Calculated properties

When an isolated sheet of ReVSe₃S is calculated with DFT-LDA, the ΔE_mix vs. isostructural 2D VReS₄ and 2D VReSe₄ is 5.043 meV/atom.